Compound & Symmetry & Case & Functional & Remark & Result \\
\hline
lanthanum platinum arsenide (La$_{2}$PtAs$_{2}$) & P6$_{3}$/mmc, no. 194 & (10-10) face, t$_{film}$ = 15.0 Å & hybrid DFT (HSE06) & - & density of states within about 0.2 eV of the Fermi level 0.161 states/eV per atom \\
In$_{7}$N$_{3}$P$_{3}$As & Cm, no. 8 & substitutional silicon impurity at the indium site (SiIn) (site 1 of 7), doped with 7.14% silicon & r²SCAN+SOC & - & density of states within about 0.4 eV of the Fermi level 0.109 states/eV per atom \\
P4N6O & Pnnm & (010) surface, 10.3 Å film & BLYP & - & electron affinity 3.96 eV \\
Zr-Pd-Cu compound ZrPd$_{2}$Cu & I4/mmm, no. 139 & (100) face, t$_{film}$ = 7.9 Å & hybrid DFT (HSE06) & - & computed band gap 0.00 eV \\
magnesium mercury sulfide (MgHgS$_{2}$) & P1, no. 1 & substitutional silver impurity at the magnesium site (AgMg) (site 1 of 2), 1-in-8 replacement & hybrid DFT (HSE06) & - & computed gap between filled and empty levels 0.000 eV \\
GeSb2Te4 & R3m & Cd substituting for Sb (site 1 of 2), 1 in 8 & SOGGA11 & doubtful: it includes the strain energy of another functional's geometry & substitution energy -0.67 eV \\
La-Rh-Al compound La$_{2}$Rh$_{3}$Al & R-3m, no. 166 & neutral lanthanum-site vacancy (VLa), 24 atoms per supercell & DFT (r2SCAN) & - & mean outward shift of the defect site's first shell of neighbours -0.098 Å; largest shift of a host atom 1.364 Å \\
AlB2-type CrB$_{2}$ & P6/mmm, no. 191 & substitutional rhenium impurity at the chromium site (ReCr), 1-in-8 replacement & HISS & - & density of states within about 0.4 eV of the Fermi level 0.156 states/eV per atom; spin polarisation near the Fermi level 21.79 %; net spin moment of the cell 17.68 μB; largest spin moment on one atom 2.787 μB \\
rubidium strontium cadmium arsenide (Rb$_{2}$SrCdAs$_{2}$) & P-4m2, no. 115 & substitutional lithium impurity at the cadmium site (LiCd), 1-in-4 replacement & SOGGA & doubtful: it includes the strain energy of another functional's geometry & substitution energy 0.60 eV \\
Mg$_{8}$O$_{2}$AsS$_{5}$ & Cc, no. 9 & pair arrangement: intermediate & HSEsol & doubtful: it includes the strain energy of another functional's geometry & interaction energy of the pair (negative for attraction) -0.127 eV \\
sodium thorium arsenide (Na$_{2}$ThAs$_{2}$) & P-3m1, no. 164 & (10-11) face, t$_{film}$ = 10.3 Å & r²SCAN+SOC & doubtful: it includes the strain energy of another functional's geometry & surface energy 1.43 J/m2 \\
Ti-Ni compound TiNi$_{3}$ & I4/mmm, no. 139 & (100) face, t$_{film}$ = 7.1 Å & TM & - & computed band gap 0.00 eV \\
Mg-Au-Sn compound Mg$_{4}$AuSn & R-3m, no. 166 & neutral gold self-interstitial (Au$_\text{i}$), 24 atoms per supercell & DFT-PBEsol & - & density of states within about 0.4 eV of the Fermi level 0.357 states/eV per atom \\
Ag-Zn-In compound Ag$_{9}$ZnIn$_{2}$ & P4/mmm, no. 123 & substitutional tin impurity at the indium site (SnIn), 1-in-4 replacement & hybrid DFT (HSE06) & - & density of states within about 0.4 eV of the Fermi level 0.238 states/eV per atom \\
scandium rhodium phosphide (Sc$_{2}$Rh$_{5}$P$_{2}$) & P4/mmm, no. 123 & neutral phosphorus-site vacancy (VP), 36 atoms per supercell & DFT-PBEsol & - & density of states within about 0.4 eV of the Fermi level 0.593 states/eV per atom \\
Ca-La-Au compound Ca$_{3}$LaAu$_{4}$ & Im-3m, no. 229 & neutral gold-site vacancy (VAu), 32-atom cell, μ$_{i}$ = μ$_{i}$(pure element) & r²SCAN-L & doubtful: it includes the strain energy of another functional's geometry & formation energy 1.58 eV \\
Mo-Pd compound MoPd$_{2}$ & Cmcm, no. 63 & (100) face, t$_{film}$ = 8.2 Å & MEAM (force field) & - & surface energy 1.87 J/m2 \\
Mo1 O12 Ru1 Sr4 Ti2 & I4/mmm & - & OFR2 & doubtful & hole mass (harmonic mean over directions) 3.210 m_e \\
Sc2BiSbTe6 & Cm & sheet, 1 layer & HSE06+D3 & doubtful & electron affinity 4.20 eV \\
W-Ru compound W$_{3}$Ru & Pm-3n, no. 223 & substitutional niobium impurity at the tungsten site (NbW), 1-in-24 replacement & DFT-PBEsol & - & substitution energy -0.42 eV \\
Zr$_{2}$TiGeO$_{8}$ & P2, no. 3 & substitutional bismuth impurity at the germanium site (BiGe), 1-in-4 replacement & DFT-PBEsol & - & net spin moment of the cell 1 μB; largest spin moment on one atom 0.140 μB \\
lanthanum iron aluminum oxide (La$_{2}$FeAlO$_{6}$) & I4/m, no. 87 & - & DFT (r2SCAN) & not the ground state & lattice constant a 5.440 Å; lattice constant c 7.781 Å \\
Cs2Cd2SPo2 & C2/m & - & BLYP & - & hole mass (harmonic mean over directions) 0.400 m_e \\
Ba-Ga compound Ba$_{9}$Ga$_{4}$ & I4/m, no. 87 & (101) face, t$_{film}$ = 10.4 Å & HISS & doubtful: it includes the strain energy of another functional's geometry & surface energy 0.28 J/m2 \\